Computed values

| Compound | System | Method | Remark | Result |
|---|---|---|---|---|
| Si(100)-(2×1) surface made up of H–Si–Si–OH dimers with all OH groups on one side of the row | band of the antisymmetric C-H stretch of CH2 bonded to C and N (the lower in wavenumber of 2 such; one mode per cell) at the reacting site after the step O-H* + Hf(NEtMe)4 → O-Hf(NEtMe)3* + HNEtMe, cell area 1.2 nm² | r2SCAN+rVV10 | the product may have lower forms | harmonic wavenumber 2936 cm-1; anharmonic wavenumber (Morse estimate) 2796 cm-1; harmonic wavenumber with D in place of H 2177 cm-1 |
| (101) surface of α-cristobalite SiO2 with 4.9 Q³ silanols/nm² | band of the O-H stretch of weakly hydrogen-bonded OH bonded to Si (the higher in wavenumber of 2 such; 2 modes per cell) at the reacting site before the step O-HfCl3* + N2H4 → O-HfCl2(NHNH2)* + HCl (earlier: HfCl4 binds at O-H and loses Cl as HCl), cell area 1.6 nm² | rev-vdW-DF2 | such values missed their lab check in r2SCAN+rVV10 | harmonic wavenumber (intensity-weighted mean) 3644 cm-1 |